Computed values

1. Cs2BeO2 (space group C2/m), neutral Cs vacancy (5-fold site), 30-atom cell: DD-r2SCANH theoretical width of the largest electronic gap close to E_F 2.840 eV, theoretical energy of the lowest unoccupied state relative to the highest occupied state 2.109 eV, cell spin magnetic moment 1 μ_B, maximum spin magnetic moment on a single atom 0.711 μ_B
2. Ti₃MoC₃N(112̄0) surface (space group R3m, No. 160), 4.5-Å-thick slab: GGA-PBEsol vacuum work function 4.03 eV
3. Mg5Zn (space group P4/mmm), (110) surface, 6.7 Å film: DFT-LDA (remark: doubtful: it includes the strain energy of another functional's geometry) surface energy γ 0.82 J/m2
4. V₃Ru₅ intermetallic (space group Pbam, No. 55): OFR2 (remark: doubtful: it includes the strain energy of another functional's geometry) formation energy from the elements -0.25 eV/atom